Computed values

Q: What does PBEsol on HSE06 geometries give for a substitutional S impurity neighboring Ni in an interstitial position (S_Si–Ni_i) in diamond cubic Si (defect charge +1, electron spin 1/2, point symmetry ~C1)?
A: The net unpaired spin on all nickel atoms combined is 0.16 electrons, the net unpaired spin on all sulfur atoms combined is 0.06 electrons and the net unpaired spin on all silicon atoms combined is 0.79 electrons.